Calculated properties

A neutral gold vacancy defect in La2Au2Al [P4/mbm] (supercell size: 30 atoms) was studied in HSE, where its DOS near EF (about ±0.4 eV) equals 0.625 states/eV per atom.
Within r²SCAN, a lead-on-aluminum substitution (site 2 of 2) in ZnAl2Te4 [I-4] (1 in every 10 substituted) is found to have an a of 6.050 Å, a cell parameter along the c axis of 12.10 Å, an average nearest-neighbor distance at the 4-coordinate dopant site of 2.986 Å and a ΔV_atom/V_atom of 1.909 %.